* B2 RhZn, C_i center: MS2 binding energy of a single interstitial C atom -1.89 eV, V(host + one C atom) − V(host) 9.7 Å³, ΔM_tot of the cell on adding one C atom 0.00 μB
* rhombohedral mercury cadmium telluride HgCd4Te5 in R3m, No. 160, C_i center: r²SCAN+rVV10 (remark: with the framework broken) binding energy of a single interstitial C atom -4.63 eV
* rhombohedral Zr6ON in R32, No. 155, C_i center: DFT-r2SCAN binding energy of a single interstitial C atom 1.69 eV, V(host + one C atom) − V(host) 3.3 Å³, ΔM_tot of the cell on adding one C atom 0.00 μB
* orthorhombic tantalum aluminum carbide Ta3AlC in Cmcm, No. 63, C_i center: DFT-r2SCAN binding energy of a single interstitial C atom -0.35 eV, V(host + one C atom) − V(host) 8.2 Å³, ΔM_tot of the cell on adding one C atom 0.00 μB